Simulation summary

α-Al$_{2}$O$_{3}$(1-102) (initially bare) after replacement of 6.6 O/nm² with 2 Cl per O, 1.22 nm² slab cell by r²SCAN+rVV10 (remark: a rebuilt layer, which a real surface needn't reach; from a provisional projection) → ⟨ICOHP⟩ of Cl–Al bonds, added Cl bound to 1 Al -6.91 eV, ICOBI_avg (Cl–Al) for added Cl with 1 Cl–Al bonds 0.81